ordered Hf$_{0.5}$Zr$_{0.5}$O$_{2}$ (Pc, monoclinic), Ga$_{Hf}$, total magnetic moment 2 μB for q = +1 and 1 μB for q = 0, metastable configuration at q = 0 / HISS (remark: the same atoms are lower as another defect; the host also self-traps holes; such barriers missed their lab check, and real ones can be far lower) / ΔE$_{b}$ for hole capture, q = 0 (classical, from potential energy curves along the configuration coordinate): 0.01 eV / Marcus barrier for valence-band hole capture by the 0 charge state: 0.01 eV
LiRuIn2 (Fm-3m), r2SCAN structure / PBEsol / ballistic-limit conductance per cross-sectional area, current crossing the (001) plane: 0.765 ×10¹⁵ S/m² / ballistic-limit conductance per cross-sectional area, current crossing the (110) plane: 0.751 ×10¹⁵ S/m² / ballistic-limit conductance per cross-sectional area, current crossing the (111) plane: 0.740 ×10¹⁵ S/m²
capture of a free electron by vapor-phase SnH(NH$_{2}$)$_{3}$ with dissociation to SnH(NH$_{2}$)$_{2}$⁻ + NH$_{2}$ / PBE0-D3(BJ)//ωB97X-D3(BJ) (remark: not checked against measurements) / E$_{th}$ (thermochemical, 0 K): 1.25 eV
IrH_ads on iridium (111) / rev-vdW-DF2 / q$_{Bader}$(ads): -0.08 e / adsorption-induced work function shift Δφ for a surface area of 1.03 nm² per adsorbate: -0.04 eV / harmonic ν$_{max}$ of the adsorbate: 2014 1/cm
gas-phase ion-pair formation e⁻ + InH2(OEt) → InH(OEt)⁺ + H⁻ + e⁻ / r2SCAN-D4//ωB97X-D3(BJ) (remark: not checked against measurements) / E$_{th}$ (thermochemical, 0 K): 8.98 eV
single gas-phase pair of neutral Si and Sc atoms, lowest-lying state found, classical elastic scattering, repulsive part of the interaction, Sc initially at rest, vs. Si lab kinetic energy / scalar-relativistic r2SCAN (remark: not checked against measurements) / nuclear stopping cross section at 162 eV: 250 eV Å² / nuclear stopping cross section at 487 eV: 425 eV Å² / nuclear stopping cross section at 1625 eV: 615 eV Å² / nuclear stopping cross section at 4874 eV: 811 eV Å²
Si(110), with one H on each top Si atom, reaction GeH4 → GeH3* + H* (opening one of the surface's Si-Si bonds), 1.25 nm² cell, gas at 10 Pa / transition-state theory on r2SCAN+rVV10 (remark: this method missed its lab check on sticking probabilities; with estimated vibrations) / log10(ν / s⁻¹) of the reaction out of the adsorbed state at 250 °C: 11.6 / decadic logarithm of the rate coefficient in s⁻¹ for reaction out of the adsorbed state at 250 °C: -11.9
cleavage of oxygen from surface-bound HCO, with CH and O both staying adsorbed, on NbSi$_{2}$(10-12) terminated by silicon / optB88-vdW//rev-vdW-DF2 (remark: not checked against measurements; the surface itself rearranges) / reaction energy E$_{rxn}$, non-interacting separate adsorbates: -1.96 eV